* Zn5S3SeTe (Imm2): HSE06 calculated Eg^dir 2.099 eV, Voigt–Reuss–Hill shear modulus 30.63 GPa, polycrystalline Young's modulus (Hill) 79.48 GPa, ν (Hill average) 0.297, vL (polycrystal) 4.754 km s⁻¹, polycrystalline shear wave velocity 2.553 km s⁻¹
* TaWAl (Fmm2): r2SCAN formation enthalpy -0.11 eV per atom